Within HSE06, Hf0.5Zr0.5O2 (polar orthorhombic, Pca2_1) co-doped with La on 6.25% and Sc on 6.25% of cation sites, with charge-compensating vacancies on 3.12% of the O sublattice (stress-free, one quasi-random Hf14Zr14La2Sc2O62 cell, single domain, axis 1 the long one and 3 along the polarization as counted from fluorite) (remark: not checked against measurements; the polar phase is strongly distorted) is found to have a d33 of -0.8 pm/V, a d31 of 0.4 pm/V, a d32 of -2.1 pm/V, a d15 of 2.6 pm/V, a d24 of 9.9 pm/V and an effective thin-film piezoelectric constant d33,f, clamped in plane, along c of -1.36 pm/V. wurtzite-type AlN with antimony substituted on 16.7% of the cation sites (stress-free, one quasi-random Al40Sb8N48 cell, single domain) was studied in r²SCAN+rVV10 (remark: this method missed its lab check), where its d33 equals 3.3 pm/V, its d31 equals -1.0 pm/V, its d15 equals -1.2 pm/V and its effective thin-film piezoelectric constant d33,f, clamped in plane, along c equals 2.72 pm/V. Pca2₁ ZrO2 with Ce on 12.5% of the cation sites, clustered on neighbouring sites (stress-free, Zr28Ce4O64 cell, single domain, axis 1 the long one and 3 along the polarization as counted from fluorite) was studied in PBEsol (remark: not checked against measurements), where its d33 equals -3.1 pm/V, its d31 equals -1.4 pm/V, its d32 equals -2.9 pm/V, its d15 equals -1.9 pm/V, its d24 equals 10.2 pm/V and its effective thin-film piezoelectric constant d33,f, clamped in plane, along c equals -4.61 pm/V. wurtzite-type Zn0.67Mg0.33O with beryllium substituted on 16.7% of the cation sites (stress-free, one quasi-random Zn24Mg16Be8O48 cell, single domain) was studied in HSE06 (remark: the same calculation in r2SCAN+rVV10 missed its lab check), where its d33 equals 11.1 pm/V, its d31 equals -5.1 pm/V, its d15 equals -6.9 pm/V and its effective thin-film piezoelectric constant d33,f, clamped in plane, along c equals 6.12 pm/V. Sc,V-codoped polar orthorhombic ZrO2 (Pca2₁) with 6.25% Sc and 6.25% V on the cation sites (stress-free, one quasi-random Zr28Sc2V2O64 cell, single domain, axis 1 the long one and 3 along the polarization as counted from fluorite) was studied in r²SCAN+rVV10 (remark: not checked against measurements), where its d33 equals -3.5 pm/V, its d31 equals -6.7 pm/V, its d32 equals -4.4 pm/V, its d15 equals -9.1 pm/V, its d24 equals 9.4 pm/V and its effective thin-film piezoelectric constant d33,f, clamped in plane, along c equals -6.46 pm/V. Zn/Ti co-substituted wurtzite Al0.75Sc0.25N with cation-site fractions of 8.33% Zn and 8.33% Ti (stress-free, one quasi-random Al28Sc12Ti4Zn4N48 cell, single domain) was studied in HSE06 (remark: the same calculation in r2SCAN+rVV10 missed its lab check), where its d33 equals 19.3 pm/V, its d31 equals -6.9 pm/V, its d15 equals -2.3 pm/V and its effective thin-film piezoelectric constant d33,f, clamped in plane, along c equals 10.96 pm/V. polar orthorhombic (Pca21) HfO2 with N on 6.25% of the anion sites and compensating vacancies on 3.12% of the O sites (stress-free, Hf32O58N4 cell, single domain, axis 1 the long one and 3 along the polarization as counted from fluorite) was studied in HSE06 (remark: not checked against measurements), where its d33 equals 0.1 pm/V, its d31 equals -1.4 pm/V, its d32 equals -1.6 pm/V, its d15 equals -1.6 pm/V, its d24 equals 9.8 pm/V and its effective thin-film piezoelectric constant d33,f, clamped in plane, along c equals -0.78 pm/V. Within r2SCAN, polar orthorhombic (Pca21) ZrO2 with Y on 12.5% of the cation sites and Ta on 12.5% of the cation sites (stress-free, one quasi-random Zr24Y4Ta4O64 cell, single domain, axis 1 the long one and 3 along the polarization as counted from fluorite) (remark: not checked against measurements) is found to have a d33 of -2.7 pm/V, a d31 of -7.1 pm/V, a d32 of -2.6 pm/V, a d15 of -5.3 pm/V, a d24 of 9.2 pm/V and an effective thin-film piezoelectric constant d33,f, clamped in plane, along c of -5.17 pm/V. HfO2:Er (Pca2₁, 6.25% cation-site substitution, 1.56% of O sites vacant for charge balance) (stress-free, one quasi-random Hf30Er2O63 cell, single domain, axis 1 the long one and 3 along the polarization as counted from fluorite) was studied in LDA (remark: not checked against measurements), where its d33 equals -2.6 pm/V, its d31 equals -0.8 pm/V, its d32 equals -2.0 pm/V, its d15 equals -1.2 pm/V, its d24 equals 7.6 pm/V and its effective thin-film piezoelectric constant d33,f, clamped in plane, along c equals -3.55 pm/V. Within r²SCAN+rVV10, Zr-doped Pca21 HfO2, 75% of cation sites, with (010)-layered dopants occupying adjacent cation planes in sequence (stress-free, Zr24Hf8O64 cell, single domain, axis 1 the long one and 3 along the polarization as counted from fluorite) (remark: not checked against measurements) is found to have a d33 of -2.6 pm/V, a d31 of -2.4 pm/V, a d32 of -2.7 pm/V, a d15 of -2.7 pm/V, a d24 of 7.8 pm/V and an effective thin-film piezoelectric constant d33,f, clamped in plane, along c of -4.20 pm/V. Within HSE06, Ge,Ti-codoped polar orthorhombic ZrO2 (Pca2₁) with 3.12% Ge and 3.12% Ti on the cation sites (stress-free, one quasi-random Zr30GeTiO64 cell, single domain, axis 1 the long one and 3 along the polarization as counted from fluorite) (remark: not checked against measurements) is found to have a d33 of -1.8 pm/V, a d31 of -9.1 pm/V, a d32 of -2.4 pm/V, a d15 of -9.3 pm/V, a d24 of 9.7 pm/V and an effective thin-film piezoelectric constant d33,f, clamped in plane, along c of -4.35 pm/V. Within HSE06, polar orthorhombic (Pca21) ZrO2 with Ba on 3.12% of the cation sites and Ta on 6.25% of the cation sites (stress-free, one quasi-random Zr29Ta2BaO64 cell, single domain, axis 1 the long one and 3 along the polarization as counted from fluorite) (remark: not checked against measurements) is found to have a d33 of -1.9 pm/V, a d31 of -6.9 pm/V, a d32 of -2.1 pm/V, a d15 of -4.1 pm/V, a d24 of 8.9 pm/V and an effective thin-film piezoelectric constant d33,f, clamped in plane, along c of -4.30 pm/V.